Calculated properties

Lu2C (P-3m1, no. 164) by PET-OMat-S (machine-learned potential) → shear modulus (Hill average) 28.98 GPa, Young's modulus (Hill average) 74.85 GPa, elastic constant C11 156.6 GPa, elastic constant C12 41.99 GPa, elastic constant C13 10.65 GPa, elastic constant C33 112.8 GPa
V4CrIr5 (P4/mmm, no. 123) by MACE-MPA-0 (machine-learned potential) → shear modulus (Hill average) 123.5 GPa, Young's modulus (Hill average) 321.6 GPa, elastic constant C11 478.7 GPa, elastic constant C12 111.8 GPa, elastic constant C13 205.9 GPa, elastic constant C33 426.1 GPa